Simulation summary

Crystal & Symmetry & Case & Functional & Mean electron mass [electron masses] \\
\hline
ordered Mg₀.₅Zn₀.₅O & #123 & +1.2% biaxial strain in the (001) plane & DFT (PBE) & 0.24 \\